Calculated properties

amorphous In2O3, In atom (bonded to 5 O; 3.95 Å from the defect) at an O vacancy with one H 3.8 Å away (charge -1; as H on metal; the missing O was bonded to 3 In; the metals nearest to the vacant site are In at 1.8 Å, In at 1.9 Å, In at 2.2 Å, In at 3.5 Å and In at 3.5 Å) / HSE06 on r2SCAN geometries (remark: such values missed their lab check, which had only other elements; a learned potential made the glass; it may ionize in a larger cell; metals trap two of the electrons, and in HSE06 such forms are almost never as stable as charge +1) / C_Q (e²qQ/h) of ¹¹⁵In 237 MHz
thermal AB-cycle ALD of Mo5Si3 (A = Mo(CO)6, B = SiH3CH3) on Si-terminated Mo5Si3(110), doses: 10 Pa for 2 s then 100 Pa for 10 s, with 5 s purges / a mean-field microkinetic model on r2SCAN+rVV10//rev-vdW-DF2 (worse than guessing on published processes) (remark: this model missed its lab check; growth from the precursor alone may be false; the model has no sink for the precursor's carbon, so any that stays limits growth; saturation is unsure, as dense layers rebuild the surface; no growth of Mo5Si3, with solid C favoured; that may be false, as this functional puts deposition too far uphill) / net Mo gain per ALD cycle at a substrate temperature of 100 °C 0.00 atoms/nm² / net Si gain per ALD cycle at a substrate temperature of 100 °C 0.020 atoms/nm² / net Mo gain per ALD cycle at a substrate temperature of 200 °C 0.00 atoms/nm² / net Si gain per ALD cycle at a substrate temperature of 200 °C 0.0092 atoms/nm² / net Mo gain per ALD cycle at a substrate temperature of 300 °C 0.00 atoms/nm² / net Si gain per ALD cycle at a substrate temperature of 300 °C 0.00 atoms/nm²
amorphous In-Ga-Zn oxide (In:Ga:Zn = 1:1:4), Zn atom (with a share of the trapped electrons; neighbours O at 2.00, 2.01 and 2.03 Å; nearest metal Zn at 2.61 Å; 1.9 Å from the defect) at an O vacancy (charge 0; the missing O was bonded to 4 Zn; nearest metals Zn at 1.6 Å, Zn at 1.9 Å, Zn at 1.9 Å, Zn at 3.0 Å and In at 3.6 Å) / DFT-r2SCAN (remark: such values missed their lab check; a learned potential made the glass) / C_Q(⁶⁷Zn) 16.9 MHz / EFG tensor asymmetry 0.42
near-surface outward diffusion of atomic F in the Al-terminated Al3Ti(110) slab, 1.4 F atoms/nm², from the lowest-energy site at a depth of 2.15–5 Å to the lowest-energy site within 2.15 Å below the surface / BEEF-vdW + harmonic transition-state theory on rescaled rev-vdW-DF2 geometries and vibrations (remark: not checked against measurements; almost no barrier, so only a formal rate) / decimal logarithm of the rate constant k in reciprocal seconds at 200 °C 12.9 / decimal logarithm of the rate constant k in reciprocal seconds at 300 °C 12.9 / decimal logarithm of the rate constant k in reciprocal seconds at 400 °C 12.9
Er-doped monoclinic ZrO2 (P21/c) with Er on 6.25% of cation sites and charge-compensating vacancies on 1.56% of O sites, lattice-matched to the polar phase's (111) plane under +2% biaxial strain, own minimum-energy orientation, cation disorder from a single Zr30Er2O63 SQS / DFT-r2SCAN (remark: not checked against measurements) / relative energy (polar Pca2_1 film = 0) -5.1 meV per formula unit
Hf-doped wurtzite AlN with Hf on 6.25% of cation sites and charge-compensating vacancies on 2.08% of cation sites, (0001) film under 0% biaxial strain, one quasirandom Al44Hf3N48 supercell, lowest of the unconstrained polarization-reversal paths found, 48 f.u. reversed / HSE06 on r2SCAN+rVV10 geometries / calculated band gap (at the transition state) 3.84 eV
Mo(CH2CHCH2)4 adsorbed on the Mo(110) surface precovered with 2.9 × 10^14 CH2CHCH2/cm², 1.75 nm² surface supercell / optB88-vdW//rev-vdW-DF2 (remark: the same calculation in rev-vdW-DF2 missed its lab check on clean surfaces; the layer rearranges into a higher form than its reference, and a lower one may exist; the search may have missed a lower arrangement of the layer) / binding energy to the surface (negative if bound) -1.13 eV
H loss from cyclo[CH2CH2CH2CH2CH2]* to the surface, giving cyclo[CH2CH2CH2CH2CH]* + H*, on Ir(100) / harmonic transition-state theory on rev-vdW-DF2 (remark: this method missed its lab check on barriers) / log10 of the forward rate coefficient in s⁻¹ at 200 °C 9.4 / log10 of the forward rate coefficient in s⁻¹ at 300 °C 10.0 / log10 of the forward rate coefficient in s⁻¹ at 400 °C 10.5 / base-10 logarithm of the per-site reverse rate constant in s⁻¹ at 300 °C and unit coverages 6.0 / log10 of the reactive uptake coefficient per gas-surface collision at T = 300 °C -0.3
gaseous SbMe2(SMe), name: (methanethiolato)dimethylantimony / G0W0@ωB97X-D3(BJ)//ωB97X-D3(BJ) (remark: not checked against measurements) / binding energy of occupied level 8, counted from the highest, with levels of like energy grouped 14.8 eV / binding energy of occupied level 9, counted from the highest, with levels of like energy grouped 16.5 eV / binding energy of occupied level 10, counted from the highest, with levels of like energy grouped 20.1 eV / binding energy of occupied level 11, counted from the highest, with levels of like energy grouped 22.0 eV / binding energy of occupied level 12, counted from the highest, with levels of like energy grouped 22.8 eV / binding energy of occupied level 13, counted from the highest, with levels of like energy grouped 23.9 eV
the gas-phase oxidative addition TaHCp2 + Si2H6 → TaH(SiH3)2Cp2 / ωB97M-V on a saddle from the learned potential OrbMol-v2 (remark: not checked against measurements; DFT didn't confirm this saddle; strong spin-orbit coupling is left out) / transition-state electronic energy relative to the separated reactants, triplet path 104.0 kJ/mol
hydrolysis of the silicon-oxygen (Si-O) bond of the SiO2 model cluster Si(OSiH3)3-OH in water, promoted by ethanoic acid, with 3 extra explicit water molecules and 1 M etchant, via an associative route / ωB97M-V/C-PCM//B3LYP-D4 (remark: this method missed its lab check) / G_rel of the reactant complex (RC) at 25 °C, with the infinitely separated reactants set to zero 18.7 kJ/mol / G(TS1) − G(separated reactants) for Si–O formation at 25 °C 56.0 kJ/mol / Gibbs free energy of the intermediate (adduct) relative to the separated reactants at 25 °C 55.2 kJ/mol / ΔG‡ of TS2 (Si–O scission with 2 H transfers, 25 °C) measured from the separated reactants 73.8 kJ/mol / ΔG of the product complex vs. separated reactants (25 °C) 23.4 kJ/mol
isolated slab with 8 metal-atom layers built from bulk P42/nmc HfO2 in the (112) orientation, 3.6 × 3.6 × 5.2 Å cell setting, surface peroxide formed by adding 1 O per face per 36 Å² cell / LDA on r2SCAN+rVV10 geometries (remark: not checked against measurements) / absolute vacuum-level difference between the two surfaces 0.00 eV
4H-carborundum, Sc-O pair (Sc_{Si}–O_{i}), 4H polytype, charge state -3, point group Cs / DFT-r2SCAN / average O–Si bond length over 3 bonds to the defect O 1.772 angstrom / net integrated spin magnetization 0 μ_B
clean (110) surface of InAs, surface As atom (bonded to H and 3 In; 0.4 Å below the adsorbate-free surface's top heavy atom) beside the adsorbed product of the step NH3 → NH2* + H* (NH3 dissociates at a bond to H), surface coverage 0.64 nm⁻² / r2SCAN ΔSCF on r2SCAN+rVV10 geometries (remark: its lab check passed, but had no case like this; the product may have lower forms) / binding energy offset of the arsenic 3d5/2 photoemission peak from the substrate's own peak 0.59 eV / As 3d5/2 BE shift from the substrate line (initial-state part only) 0.16 eV / relaxation contribution to the As 3d5/2 chemical shift with respect to the substrate peak 0.43 eV
β-trisilicon tetranitride, P-O pair (P_{Si}–O_{i}), total magnetic moment 1 μB for q = -2 and 0 μB for q = -3, metastable configuration at q = -2 / r2SCAN + one-dimensional multiphonon theory with HSE06 coupling (remark: it has rearranged away from the named sites; one charge is never the lowest (negative U); the repulsion is overstated; such values missed their lab check badly, and real capture can be far faster) / direct multiphonon electron capture cross-section at 300 K, charge state -2 9.2e-22 cm²
one added water molecule (whole or as two hydroxyls) in amorphous InGaZnO4 of low density (5.53 g/cm³) / DFT-r2SCAN (remark: a learned potential made the glass; not checked against measurements, and a related check on crystals missed) / standard deviation over sites beside voids of the energy as two hydroxyls minus that as the intact molecule 0.29 eV
TiC in Fm-3m, Bi migration by the vacancy mechanism, on C's site, paired with a vacancy of C / PBEsol on r2SCAN geometries (remark: not checked against measurements; activation energies built on it missed their lab check) / migration energy for three-dimensional diffusion 3.15 eV / energy of the highest solute–vacancy exchange transition state above the lowest-energy solute–vacancy pair 1.81 eV
gaseous AlCl(hmds), name: (bis(trimethylsilyl)amido)chloroaluminium / ωB97M-V//ωB97X-D3(BJ) (remark: not checked against measurements) / electron affinity E(optimized neutral) − E(optimized anion) 2.01 eV
antiferrodistortive strontium titanium trioxide, Ag at the Ti position (Ag_{Ti}), charge -2, spin 1/2, about Ci symmetry, nucleus: Ti with 6 O at 1.80 to 2.02 Å, 3.89 Å from the atom with the most spin, mean of 2 alike / DFT-HSE06 (remark: hardly checked against measurements for such a metal; some of the distortion may be the host's own) / smallest-magnitude principal value of the ⁴⁷Ti hyperfine tensor -3.02 MHz / intermediate-magnitude principal value of the ⁴⁷Ti hyperfine tensor -3.07 MHz / principal value of A(⁴⁷Ti) with the largest magnitude -5.63 MHz / core spin-polarisation contribution to the ⁴⁷Ti Fermi contact term 0.69 MHz
amorphous gallium-zinc oxide (2:1 Ga:Zn), O atom (neighbours Ga at 1.83 Å (which has 4 O), Ga at 1.88 Å (4 O), Zn at 2.06 Å (4 O); 2.06 Å from the defect) at an O vacancy (charge +2; the missing O was bonded to 3 Ga; nearest metals Ga at 2.1 Å, Ga at 2.1 Å, Ga at 2.6 Å, Ga at 2.8 Å and Zn at 2.9 Å), 1 eV line broadening, absolute energy scale set by the measured peak of ZnO / r2SCAN with half a core hole (remark: not checked against measurements; a learned potential made the glass) / peak photoabsorption cross section in the single-peaked O K-edge spectrum 1.14 Mb
a free-standing (0001) film of 2 cation layers cut from wurtzite (P63mc) AlN, 2×2 cell, with 3 × (F⁻ added on the positive face and H⁺ added on the negative face) per 33 Å² cell / r2SCAN+rVV10 (remark: not checked against measurements) / (d_1,2 − d_bulk)/d_bulk for cation planes numbered from the +P face -2.1 %
BCl3/m-ZrO2(-111), hydroxylated (terminal OH: 2.3 nm⁻², bridging OH: 2.3 nm⁻², H2O: 2.3 nm⁻²), molecular adsorption, coverage 0.75 nm⁻² / rev-vdW-DF2//r2SCAN+rVV10 (remark: not checked against measurements; a bond of the surface opens) / ΔE_ads (negative means binding) -1.89 eV
diamond cubic elemental silicon in Fd-3m, cubic, Pt-Se pair (Pt_{Si}–Se_{Si}), μ_tot(q = +1) = 1 μB, μ_tot(q = 0) = 2 μB / DFT-HSE06 (remark: the spin is unsure; such barriers missed their lab check, and real ones can be far lower) / Marcus barrier for conduction-band electron capture by the +1 charge state 0.18 eV / Marcus barrier for hole capture in charge state 0 0.67 eV
atomic H on the Si-terminated ZrSi2(021) surface, axes c < a < b, 1.6 H atoms/nm², most stable site / r2SCAN+rVV10 on rescaled rev-vdW-DF2 geometries (remark: the same calculation in rev-vdW-DF2 missed its lab check on pure metals) / adsorption energy of H relative to ½ H2(g) (negative = exothermic) -0.57 eV
Al7BN8 in Cm, monoclinic, Ar interstitial (Ar_{i}), ordered phase of the alloy / r2SCAN with HSE06 band edges (remark: the carriers may be the host's own; a lower state may be missing; the guest may have taken a host atom's site; an unsure finite-size correction; the host's gap may be too narrow) / (3+/2+) defect level above the top of the valence band 1.20 eV / (3+/2+) defect level below the bottom of the conduction band 3.89 eV
hydroxylated α-Al2O3(0001) (15.3 bridging OH nm⁻²), reaction O-H* + (O)2SiH2* → (O)3SiH* + H2 (later ligand exchange; following O-H* + SiH2Cl2 → O-SiH2Cl* + HCl and then O-H* + O-SiH2Cl* → (O)2SiH2* + HCl; the grafted Si is bonded to two O of the surface), 1.37 nm² surface cell / rev-vdW-DF2//r2SCAN+rVV10 (remark: not checked against measurements) / ΔE_rxn (to separated products) -0.24 eV / reaction energy to the adsorbed products, before desorption -0.31 eV / desorption energy of the gas-phase product 0.08 eV
the reaction CH3CHCHC* → CH2CHCHC* + H* on Al/Ru-terminated RuAl(110) / rev-vdW-DF2 (remark: this method missed its lab check) / transition-state energy relative to the adsorbed reactant 0.54 eV
hydroxylated wurtzite ZnO(0001), with 5.6 bridging OH per nm², F atom (bonded to Zn of the surface; accepting 2 H bonds from O) of reacted NF3 (split into NO (with O from the slab, on O) and 3 × F (on Zn)), coverage 0.92 per nm² / HSE06 ΔSCF on r2SCAN+rVV10 geometries (remark: its lab check passed, but had no case like this; the slab has an unscreened polarization field; the slab's own field lowers the top's lines by roughly 0.2 eV against the substrate's; other products may be lower) / EB(F 1s) (adsorbate-free surface E_vac = 0, calibrated to one experimental line) 687.53 eV
Si–Si bond scission by HF2⁻ in water for the silicon model cluster Si(OH)3–SiF3, with 3 extra explicit water molecules and 1 M etchant, via an associative route / ωB97M-V/SMD//B3LYP-D4 (remark: this method missed its lab check) / ΔG of the product complex vs. separated reactants (25 °C) -118.8 kJ/mol
bare, distorted (100) surface of cubic TaN, N atom (bonded to Ta of the surface) of adsorbed atomic N, surface coverage 0.65 nm⁻² / PBEsol ΔSCF on r2SCAN+rVV10 geometries (remark: its lab check passed, but had no case like this; the thin slab distorts; the surface is metastable, as it has a lower form; the slab is probably too thin, so it may be 0.4 eV off; a bond of the surface opens) / EB(N 1s) (EF = 0, calibrated to one experimental line) 395.02 eV / binding energy offset of the nitrogen 1s photoemission peak from the substrate's own peak -3.62 eV
amorphous gallium-zinc oxide (1:1 Ga:Zn), O vacancy with one H 3.2 Å away (charge 0; as H on metal; the missing O was bonded to 2 Ga and 1 Zn; the metals nearest to the vacant site are Ga at 1.6 Å, Zn at 1.7 Å, Zn at 2.6 Å, Ga at 3.1 Å and Ga at 3.2 Å) / HSE06 on r2SCAN geometries (remark: not checked against measurements; a learned potential made the glass; this form is never the stable one in HSE06) / standard deviation σ of the entire In, Ga and H hyperfine pattern in ESR 79.9 mT / RMS field spread σB of the whole In, Ga and H EPR hyperfine pattern about its center of gravity (largest single-nucleus contribution excluded) 1.9 mT / participation ratio (PR) of the spin density as a fraction of a roughly 160-atom cell 0.033
(111) face of bare aluminum, ordered monolayer of the phosphonic acid C18H39O3P (R-PO(OH)2 → RPO3* + H2, R = octadecyl), surface density 4.84 molecules per nm², 1 in each cell / optB88-vdW on rev-vdW-DF2 geometries (remark: not checked against measurements; a thicker slab binds a little more weakly; the molecules pull a cation off the surface, and may etch it) / SAM formation energy per molecule vs the unfunctionalized surface and gas-phase precursor (negative if exothermic) -6.33 eV